Formula, Space group, Case, Functional, DOS within ~0.4 eV of E_F [states/eV per atom]
TiCoNi2Al4, P4/mmm, "Hf substituting for Ti, 1 in 4", DFT (PBEsol), 0.568
Sr2Au4Ge3As, C222, "gallium substitutional on germanium (Ga_Ge) (4-fold site), substituted fraction x = 1/9", HSE06 hybrid DFT, 0.324
Pd3Ag2Al, C2/m, "Tl substituting for Al, 1 in 6", r2SCAN+rVV10, 0.255
TaRhCoZn, I-4m2, "neutral zinc-on-rhodium antisite (Zn_Rh), 32-atom simulation cell", r2SCAN+rVV10, 0.435
TaSi2, P3112, "vanadium substitutional on silicon, substituted fraction x = 1/18", vdW-DF-cx, 0.352
Ca2Cu3ZnGa4, P-4m2, "neutral gallium vacancy (V_Ga) (site 1 of 3), 30-atom simulation cell", DFT (PBEsol), 0.444
Ti5TaIr2, P-4m2, -, r2SCAN+SOC, 1.079
B2 RhAl, Pm-3m, "rhenium substitutional on rhodium (Re_Rh), substituted fraction x = 1/16", r2SCAN meta-GGA, 0.207